Cu<sub>8</sub>Mn (I4/mmm); PBEsol (remark: not the ground state); magnetization M 0.44 μB/atom
LiPSn (R-3m); SevenNet-0 (machine-learned potential); bulk modulus B 42 GPa